DFT results

formula; space group; system; functional; remark; energy of substitution [eV]
LuScO2Br2; No. 99; tellurium on the bromine site (TeBr) (8-fold site), 1 in 8; SevenNet-l3i5+D3(BJ) (machine-learned potential); -; 2.2
rock-salt TiC; Fm-3m; Bi substituting for Ti, 1 in 16; AM05; doubtful: it includes the strain energy of another functional's geometry; 9.6
GaAl5As6; No. 25; carbon on the arsenic site (CAs) (site 1 of 4), 1 in 12; rSCAN; doubtful: it includes the strain energy of another functional's geometry; 2.6
Li2NbBiO6; No. 148; tin on the bismuth site (SnBi), 1 in 4; MACE-MPA-0 (machine-learned potential); -; -1.4
Cu2In2S3Se; No. 5; chlorine on the sulfur site (ClS) (site 1 of 2), 1 in 12; r2SCAN; doubtful: it includes the strain energy of another functional's geometry; 1.0
InGaPAs; R3m; Si substituting for P, 1 in 7; PBE; -; 1.8
TiTaC2; No. 166; chlorine on the carbon site (ClC), 1 in 14; PBE; -; 2.0
GeSiO4; No. 65; gallium on the silicon site (GaSi), 1 in 8; PET-MAD-S 1.6 (machine-learned potential); -; 4.0
PtPdSi2; Pmn21; Ge substituting for Si (site 1 of 2), 1 in 16; optB88-vdW; doubtful: it includes the strain energy of another functional's geometry; 0.3
Al2AsSb; No. 160; tin on the aluminum site (SnAl) (next to 3 As and 1 Sb), 1 in 14; PET-OMat-S (machine-learned potential); -; 0.9
CdHgZnS3; No. 156; indium on the zinc site (InZn), under +2% of biaxial strain in the (0001) plane (on the ordered crystal's own axes), 1 in 4; r2SCAN; doubtful: it includes the strain energy of another functional's geometry; 0.7
WC-type tantalum carbide; No. 187; molybdenum on the tantalum site (MoTa), 1 in 18; PBEsol; doubtful: it includes the strain energy of another functional's geometry; 0.1
Si (silicon); -; substitutional boron impurity (BSi), 1 in 32; r2SCAN; doubtful: it includes the strain energy of another functional's geometry; 0.7
AlN; F-43m; Sc substituting for Al, 1 in 27; PET-OMat-S (machine-learned potential); -; 0.4
Ga4Te3Se; No. 164; phosphorus on the tellurium site (PTe) (site 3 of 3), 1 in 18; r2SCAN+D3(BJ); -; 0.8
Cu2ScGaO4; No. 164; tin on the scandium site (SnSc), 1 in 4; PBE; -; 6.5
Mo3ReS8; No. 25; vanadium on the molybdenum site (site 1 of 3), 1 in 6; r2SCAN+rVV10; -; -0.6
VIr3; No. 139; copper on the iridium site (Cu_Ir) (site 2 of 2), 1 in 24; PBEsol; doubtful; 0.7
Al2Cu; P-3m1; Sn substituting for Al, under +2% of biaxial strain in the (0001) plane ({111} on the underlying cubic axes), 1 in 18; PBEsol; doubtful; 0.5
KLaTi2O6; No. 38; bismuth on the lanthanum site (BiLa), 1 in 4; LDA; doubtful: it includes the strain energy of another functional's geometry; 6.6
Sn2GeSi; R3m; In substituting for Sn (next to 1 Ge and 3 Si), 1 in 14; optB88-vdW; doubtful: it includes the strain energy of another functional's geometry; 0.4
MgHgS2; No. 115; gold on the mercury site (AuHg), 1 in 8; PBEsol; doubtful: it includes the strain energy of another functional's geometry; 1.5
Hf3Zr2N5; No. 12; oxygen on the nitrogen site (ON) (next to 6 Hf), 1 in 15; PBE; doubtful; -1.0
PdSeS; No. 14; antimony on the sulfur site (SbS), 1 in 8; PET-OMAD-S (machine-learned potential); doubtful: it includes the strain energy of another functional's geometry; 0.1